Calculated properties

amorphous Si₃N₄ surface with F and NH densities of 4.3 and 4.3 nm⁻², respectively, N atom (bonded to 2 C and Hf, and to Si of the surface) of intact adsorbed Hf(NMe2)4, at a coverage of 0.86/nm²
functional: PBEsol ΔSCF on r2SCAN+rVV10 geometries
remark: its lab check passed, but had no case like this; one small patch, and a learned potential made the glass; the surface is metastable, as it has a lower form
N 1s binding energy (referenced to the vacuum level of the adsorbate-free surface, calibrated to one measured line): 403.93 eV
ΔBE(N 1s) vs. the substrate peak: 1.00 eV

fluorine-terminated silicon (110) with one Si-F bond per top-layer atom, etch step (*Si)(*SiF)2SiF + F2(g) → (*Si)(*SiF)SiF2 + *SiF2 (F2 breaking the Si-Si chain bond), simulation cell of 1.25 nm²
functional: HSE06-D3(BJ)//r2SCAN+rVV10
remark: its k-points omit Γ, so the gap may be too wide
computed HOMO–LUMO gap of the thin slab before the step, including surface states: 2.43 eV
slab HOMO energy vs. vacuum before the reaction step: -7.36 eV
LUMO level of the slab before the etch step (E_vac = 0): -4.93 eV
computed thin-slab energy gap at the reaction saddle point, taking surface states into account: 1.46 eV

the reaction CH2N* → CH2* + N* on Co/Si-terminated CoSi2(110)
functional: r2SCAN+rVV10//rev-vdW-DF2
remark: not checked against measurements
surface reaction energy ΔE, each adsorbate in its own cell: -0.45 eV

gaseous HfF3(NMe2), name: (dimethylamido)trifluorohafnium
functional: binary-encounter-Bethe (BEB) theory on G0W0 levels//ωB97X-D3(BJ)
remark: not checked against measurements
⟨σ_ion v⟩ for Maxwellian electrons at kT_e = 2 eV: 2.2e-16 m³/s
⟨σ_ion v⟩ for Maxwellian electrons at kT_e = 3 eV: 1.9e-15 m³/s
⟨σ_ion v⟩ for Maxwellian electrons at kT_e = 5 eV: 1.4e-14 m³/s
⟨σ_ion v⟩ for Maxwellian electrons at kT_e = 10 eV: 8.6e-14 m³/s

splitting of adsorbed cyclo[CH(SiH)CHCHCHCH] into surface-bound cyclopentadienyl and SiH on the silicon-terminated (210) face of HfSi (lattice constants b < c < a)
functional: RPBE//rev-vdW-DF2
remark: not checked against measurements
surface reaction energy ΔE, each adsorbate in its own cell: -0.38 eV

C_O + H near the interface of amorphous Al₂O₃ on amorphous InGaZnO₄, 0.1 Å deep in a-InGaZnO₄, measured from interface 2
functional: HSE
remark: one site in one model; the glass itself may hold the carrier; the passivant doesn't stay bonded at the defect; the defect moves or rebonds away from this site; includes a wider rearrangement of the stack; an unsure charge correction; its depth differs with its charge; this method missed its lab check
trap energy E_T − E_V for the +7/+3 transition, with respect to the a-InGaZnO₄ valence band: 2.54 eV

reaction Ni(Me-amd)2(g) + 15 O3(g) → Ni(s) + 4 CO2(g) + 4 HCN(g) + 15 O2(g) + 7 H2O(g), Me-amd: N,N'-dimethylacetamidinate
functional: rev-vdW-DF2
remark: this method missed its lab check, putting depositions too far uphill
reaction energy from total electronic energies: -45.73 eV
reaction Gibbs energy at 200 °C with all gaseous species at partial pressures of 1 bar: -55.75 eV
reaction Gibbs energy at 300 °C with all gaseous species at partial pressures of 1 bar: -57.80 eV
reaction Gibbs energy at 400 °C with all gaseous species at partial pressures of 1 bar: -59.82 eV

SiOₓ (amorphous, x = 1.5, cell formula Si₄₄O₆₆), one N2 molecule, at one cell's bottleneck, in a ring of 8 Si and 6 O atoms, centred 2.07 Å from the nearest atom of the undisturbed glass, closest contact N to O 2.44 Å
functional: r2SCAN+rVV10
remark: the glass is a bond-switching model; the top is approximate, as no saddle converged
jump length across the barrier: 6.1 angstrom
maximum net displacement of a glass atom in the jump over the barrier: 0.1 angstrom
energy barrier for that single jump from its higher-energy side at coarser settings: 1.52 eV
E_m of that single hop from its lower-energy site (coarser settings): 1.59 eV

h-BN (space group P6₃/mmc), silicon-on-boron substitution paired with an aluminum-on-boron substitution, defect charge 0, spin quantum number S = 1/2, quasi-C1 symmetry, lattice fixed at experiment
functional: r2SCAN on HSE06 geometries
sum of Al atomic spin populations: 0.00 electrons
sum of B atomic spin populations: 0.10 electrons
sum of N atomic spin populations: 0.31 electrons
sum of Si atomic spin populations: 0.58 electrons

acidic Al–P hydrolysis (cluster: AlCl₂(H₂O)-PH₂, model for: AlP, etchant: aq. H₃O⁺), 3 more waters included explicitly, 1 mol dm⁻³ etchant, proceeds by hydrolysis
functional: B3LYP-D4/C-PCM
remark: this method missed its lab check; the metal has fewer neighbors than in many solids, so may react far more easily than its film; the metal may hold too few waters; ωB97M-V's barriers on metals are below measured ones
ΔG(lower → upper point) at T = 25 °C using the barrier-determining pair from ωB97M-V: 25.3 kJ/mol

amorphous In-Ga-O with In:Ga = 1:1, In atom (bonded to 5 O; 3.28 Å from the defect) at an O vacancy (charge 0; the missing O was bonded to 3 In and 1 Ga; nearest metals Ga at 1.6 Å, In at 2.1 Å, In at 2.3 Å, In at 2.6 Å and In at 3.2 Å)
functional: HSE06 on r2SCAN geometries
remark: such values missed their lab check, which had only other elements; a learned potential made the glass
¹¹⁵In NMR quadrupolar coupling parameter C_Q: 308 MHz

fluorinated (1̄11) facet of m-ZrO₂ carrying 18.0 F per square nanometre, reaction Zr(CH3COO)2* + 2 F* → Zr vacancy + ZrF2(CH3COO)2(g) at a top Zr atom (originally bonded to 6 F; already out on the surface, 6.4 Å from its lattice site), rebuilt surface, 1.33 nm² simulation cell
functional: rev-vdW-DF2//r2SCAN+rVV10
remark: not checked against measurements; the surface has many rebuilt forms, and lower ones may exist; the surface is metastable, as it has a lower form
desorption energy of the etching product: 2.94 eV

MoSi₂ (space group I4/mmm), fluorine interstitial, other low-energy F position, 1 Si + 2 Mo coordination, distance to nearest ideal Si site 1.07 Å
functional: PBEsol on rescaled r2SCAN geometries
remark: not checked against measurements
ZPE-uncorrected site energy measured from the r2SCAN-preferred fluorine site (coordination of 1 Si and 1 Mo): 0.02 eV

initially bare GaAs(110), after adsorbing 1.5 H per nm², 1.35 nm² cell
functional: r2SCAN+rVV10
remark: from a provisional projection
avg. ICOHP (Ga–As back bonds, intact), before modification, surface Ga binding 1 added H: -5.45 eV
bond-averaged ICOHP for intact back bonds from surface Ga with 1 added H to neighboring As, after modification: -4.67 eV

amorphous Ta2O5 with 4.7 OH per nm², reaction O-AlMe(OiPr)* + H2O → O-Al(OH)(OiPr)* + CH4 (co-reactant's ligand exchange; following O-H* + AlMe2(OiPr) → O-AlMe(OiPr)* + CH4; the grafted Al is bonded to one O and one OH of the surface), 1.27 nm² cell
functional: RPBE//r2SCAN+rVV10
remark: r2SCAN+rVV10 missed its lab check on barriers; one patch of a glass that a learned potential made
activation barrier relative to the adsorbed state: 0.85 eV
transition-state energy relative to the separated reactants: 0.56 eV
backward barrier from an intermediate: 1.72 eV

MoS₂, recoiling S atom, 2H polytype, 3 Mo bonds, 150-atom cell, 0 K, lattice relaxed with r2SCAN+rVV10, recoil direction [-1 0.24 0.76 0.03], 38° from a bond, straight path passing 0.9 Å from the S atom 3.0 Å ahead, single trajectory, initial kinetic energy 18.8 eV
functional: r²SCAN
remark: not checked against measurements
max. PE over trajectory frames (perfect lattice taken as zero): 14.94 eV

Ti-alloyed polar Pca2₁ ZrO₂ with Ti on 12.5% of cation sites, ε = -2% (biaxial), (111) film, Zr₂₈Ti₄O₆₄ SQS supercell, uniform P reversal, oxygen moving across the cation planes via a Pbcm structure
functional: DFT-LDA
remark: not checked against measurements
barrier height for polarization switching: 83.7 meV per formula unit
energy of the switched state referenced to the as-built state, dopants staying on the same sites: -3.5 meV per formula unit
half of the polarisation reversal 2P_s along the c-axis: 64.6 μC/cm2

individual Rh atom on the (211) surface of Mo
functional: transition-state theory on PBEsol with r2SCAN+rVV10's prefactor
remark: the same calculation in r2SCAN+rVV10 missed its lab check on barriers
site-to-site jump frequency per path along the easiest direction at 25 °C: 55000 s⁻¹
site-to-site jump frequency per path along the easiest direction at 100 °C: 1.8e+06 s⁻¹
site-to-site jump frequency per path along the easiest direction at 250 °C: 9.8e+07 s⁻¹
site-to-site jump frequency per path along the easiest direction at 400 °C: 8.9e+08 s⁻¹

(Hf, C)-codoped rock-salt Al₀.₇₅Sc₀.₂₅N with 2.08% of the cations replaced by Hf and 2.08% of the anions by C, stress-free, Al₃₅Sc₁₂HfCN₄₇ SQS supercell, one configuration
functional: HSE06 on r2SCAN+rVV10 geometries
remark: this method missed its lab check
computed bandgap (counting any defect levels): 2.53 eV

the second transition state in the aqueous cleavage of the Si-N bond of Si(NHSiH3)F2-NHSiH3 (a cluster model of silicon nitride) by F⁻ with NH4⁺, 3 further explicit waters, etchant at 1 mol/L, its parts already together, associative path; at this point: H transfer
functional: B3LYP-D4/C-PCM
Si-N bond distance (bond to the leaving group): 1.808 angstrom
magnitude of the imaginary vibrational frequency: 852 cm-1

amorphous InGaZnO4 (cooled at 270 K/ps), interstitial H (charge 0; as H on metal; nearest metals Zn at 1.7 Å, Zn at 1.7 Å, Zn at 2.6 Å, Zn at 2.7 Å and Zn at 3.0 Å)
functional: HSE
remark: not checked against measurements; a learned potential made the glass
energy relative to the mean of the two neighbouring charge states, positive if this form is never stable, counting only the hydride at -1: 2.34 eV

fluorinated monoclinic HfO2(-111), with 18.3 F per nm², after adding 6.1 HF per nm², one impact of a neutral 25 eV Ar atom, 0 K slab, normal-incidence trajectory whose line lies 1.12 Å from H 2.2 Å under the top and 0.58 Å from O 2.9 Å under the top, taken at the projectile's force maximum
functional: r2SCAN+rVV10 on r2SCAN geometries
remark: not checked against measurements; one trajectory, not a mean
relative potential energy (reference: substrate at rest, projectile far from the surface): 7.78 eV

gas-phase dissociative electron attachment e⁻ + InCpMe2 → InMe2⁻ + Cp
functional: CCSD(T)//ωB97X-D3(BJ)
remark: not checked against measurements
thermochemical threshold at 0 K: 1.34 eV

GaN, hydrogen interstitial paired with a calcium-on-gallium substitution, charge +1, spin 1/2, about C1 symmetry, nucleus: H with 1 N at 1.02 Å, part of the defect, 4.76 Å from the atom with the most spin
functional: PBEsol on HSE06 geometries
¹H Fermi contact coupling: 0.00 MHz
¹H anisotropic hyperfine constant b (A∥ = a + 2b): 0.33 MHz
N↑ − N↓ in the atom's Voronoi cell: 0.000 electrons

SiC (space group F4̄3m), Al on Si's site at the Si core of the 30° Shockley partial, Burgers vector 1/6⟨112⟩, line along ⟨110⟩, glide plane (111), core structure: glide set, with its core atoms paired along the line, one defect per 12.3 Å of line
functional: r²SCAN
remark: not checked against measurements
+1/-1 charge-state transition energy at the dislocation core, referenced to the bulk valence band edge: 1.00 eV

gaseous Ta(NH2)2I3
functional: ωB97X-D3(BJ)
total dipole moment: 4.08 D

hydroxylated α-Al2O3(1-102), with 4.1 terminal OH and 4.1 bridging OH per nm², ordered monolayer of the aminosilane C14H16F17NSi (O-H* + R-SiMe2(NMe2) → O-SiMe2R* + HNMe2, R = 1H,1H,2H,2H-perfluorodecyl), 2.74 molecules per nm², 2 per cell
functional: BEEF-vdW on rev-vdW-DF2 geometries
remark: this kind of calculation missed its lab check; such changes were mostly too negative
coating-induced vacuum level shift without band bending: 1.00 eV

TiB₂ (space group P6/mmm), zinc-on-titanium substitution
functional: RPBE on r2SCAN geometries
remark: not checked against measurements; may not be converged with the cell's size
solution energy of Zn relative to bulk Zn and bulk Ti: 4.82 eV

O vacancy with added S near the amorphous Al₂O₃/amorphous In₃GaZn₂O₈ interface, 0.4 Å deep in a-Al₂O₃, measured from interface 1
functional: HSE
remark: one site in one model; shallow levels aren't counted; the passivant doesn't stay bonded at the defect; a more oxidized form may be more stable; its depth differs with its charge
preferred charge state for a Fermi level at the valence band top of amorphous In₃GaZn₂O₈: 6 e

adsorbed Zn cluster of size n = 6 on Al(111), minimum-energy configuration found, non-reacted with the surface
functional: r2SCAN+rVV10
remark: this method missed its lab check; a larger cell may hold a lower, longer shape
average adatom–adatom binding energy per atom of the cluster, isolated-adatom reference (positive = attractive): 0.42 eV
E_(N−1) + E_1 − E_N (adsorbed clusters and isolated adatom): 0.57 eV
energy per metal atom referenced to the bulk phase of the metal: 0.31 eV
binding energy per atom relative to free atoms (positive = bound): 1.38 eV
energy cost of dividing into two surface-bound clusters with 4 and 2 atoms: 0.77 eV
energy cost of dividing into two surface-bound clusters with 3 and 3 atoms: 0.78 eV

amorphous In-Ga-O with In:Ga = 1:2, In atom (neighbours O at 2.07, 2.07, 2.20, 2.28, 2.28 and 2.53 Å; nearest metal In at 3.02 Å), sample 8, generated by quenching, no defect introduced
functional: LAK ΔSCF on r2SCAN geometries
remark: not checked against measurements; a learned potential made the glass
indium 3d core-level binding energy minus its mean value in the film without defects: 0.51 eV

bare AlN(101̄0) surface, band of the C-H stretch of CH3 bonded to N (the 3rd highest in wavenumber of 6 such; one mode per cell) at the reacting site after the step Hf(NMe2)4 → Hf(NMe2)3* + NMe2*, in-plane cell area of 0.9 nm²
functional: rev-vdW-DF2
remark: the product may have lower forms
harmonic frequency: 3009 cm-1